Simulation summary

Q: What does rev-vdW-DF2 give for a neutral tin-on-hafnium antisite defect ($\mathrm{Sn_{Hf}}$) (site 1 of 2) in ordered HfSnS$_{1.5}$Se$_{2.5}$ in P3m1 (36-site supercell, all Δμ = 0 relative to the elemental phases)?
A: The defect formation enthalpy ΔH$_{f}$ is 3.8 eV.

Task: estimate the PBEsol+D3(BJ) result for Mg2Zn8Se2TeS7 in Pm (remark: doubtful: it includes the strain energy of another functional's geometry).
Answer: formation energy -0.8 eV per atom

Q: What does HSE06 give for the (11-20) surface of BaTiH4 in R-3m (5.2 Å film) (remark: doubtful)?
A: The computed band gap is 0.2 eV.

Task: estimate the r2SCAN+SOC result for HfAgGe$_{2}$ in P4/nmm.
Answer: DOS within ~0.2 eV of E$_{F}$ 0.386 states/eV per atom

Task: estimate the LDA result for a bismuth dopant on a niobium site ($\mathrm{Bi_{Nb}}$) in A15 Nb$_{3}$Ir (1 out of 24) (remark: doubtful: it includes the strain energy of another functional's geometry).
Answer: substitutional energy 1.8 eV

Q: What does HSE06 give for a selenium dopant on a boron site ($\mathrm{Se_{B}}$) in wurtzite BP (1 out of 36) (remark: doubtful)?
A: The computed largest E$_{g}$ near the Fermi energy is 0.229 eV.
Measurements on undoped BP (adamantine, F-43m) find a band gap of 2.0 eV (300 K).

Q: What does PBEsol give for O substituting for N (site 1 of 2) in Y5TiN6 in C2/m (1 in 18)?
A: The substitutional energy is -2.8 eV.

Task: estimate the HSE12s result for a (0 1 0)-oriented surface of ZrTiNbN$_{3}$ in C2/c (film thickness 14.0 Å) (remark: doubtful: it includes the strain energy of another functional's geometry).
Answer: surface energy 2.6 J/m^2